DFT results

According to r²SCAN, Ba2TiPoO6 (Fm-3m) has a conduction-band density of states effective mass of 4.44 mₑ, a m*e along the lightest axis of 2.05 mₑ, a largest principal value of the conduction-band effective mass tensor of 2.05 mₑ, an interband spacing to the next-higher band at the electron band edge of 0.16 eV, a density of states effective mass of holes mdh of 1.07 mₑ and a mh* along the lightest direction of 0.43 mₑ.